First-principles data

Y6UO12 (R-3, No. 148)
functional: r2SCAN+rVV10
net magnetic moment μ: 0.00 μ_B/atom

ordered LiMg0.5Zn0.5 (F-43m, No. 216)
functional: r²SCAN
net magnetic moment μ: 0.00 μ_B/atom